Computed values

| Compound | Theory | Remark | Inverse interfacial capacitance density at fixed ionic positions [m²/F] | Clamped-ion EOT penalty [Å] |
|---|---|---|---|---|
| P4/nmm LaOCl(001) on P-6m2 WC(10-10) | r2SCAN+rVV10 | an idealized interface; this method failed its lab check | 5.7 | 2.0 |